{"compound": "polar orthorhombic (Pca21) ZrO2 with Sr on 6.25% of the cation sites and compensating vacancies on 3.12% of the O sites", "system": "(001) film at -2% biaxial strain, one quasi-random Zr30Sr2O62 cell, single domain, axis 1 the long one and 3 along the polarization as counted from fluorite", "method": "r²SCAN+rVV10", "elastic stiffness coefficient C33, clamped-ion contribution [GPa]": 412}